[r2SCAN+rVV10] α-PbO2-type TiO2 with 1 Ga and 1 P both substituting for Ti per 8 formula units, lowest-energy configuration found, zero stress, space group C2 (remark: not checked against measurements; the α-PbO2-type cell's phonons weren't tested): mean bond length of Ti = 1.935 Å, effective coordination number of Ti = 5.6, mean bond length of Ga = 1.985 Å, effective coordination number of Ga = 5.8, mean bond length of P = 1.722 Å, effective coordination number of P = 5.7
[r2SCAN+rVV10] (100) TiO2/GeO2 SL (anatase), 3 and 1 cation planes in turn, stress-free, space group Pmma (remark: not checked against measurements): mean bond length of Ti = 1.941 Å, shortest bond of Ti = 1.913 Å, effective coordination number of Ti = 6, largest displacement of Ti from its ideal site = 0.04 Å, mean bond length of Ge = 1.900 Å, shortest bond of Ge = 1.885 Å
[r2SCAN+rVV10] perovskite-phase BaTiO3 with 1 bismuth and 1 sodium co-substituted for barium in every 8 formula units, lowest-energy config. found, stress = 0, SG Cm (remark: not checked against measurements; functionals give different space groups): mean bond length of Ti = 1.935 Å, shortest bond of Ti = 1.782 Å, effective coordination number of Ti = 5, largest displacement of Ti from its ideal site = 0.25 Å, largest displacement of O from its ideal site = 0.10 Å
[r2SCAN+rVV10] perovskite cell of 8 CaTiO3 units with co-substitution of 6 Ca by Sr and 6 Ti by Zr, single quasirandom supercell with P1 symmetry at zero stress (remark: not checked against measurements): mean bond length of Ti = 1.947 Å, shortest bond of Ti = 1.822 Å, effective coordination number of Ti = 5.3, largest displacement of Ti from its ideal site = 0.18 Å, largest displacement of O from its ideal site = 0.63 Å